Simulation summary

DFT (r2SCAN) gives N at the Σ3 (112)[1-10] symmetric tilt grain boundary (coherent twin) in bcc W (interstitial, 8.13 solute atoms per nm²) a shortest nitrogen-tungsten distance of 2.07 angstrom, a Bader charge of the N solute of -1.64 e and an additional expansion perpendicular to the boundary plane vs. the clean boundary of 0.40 angstrom.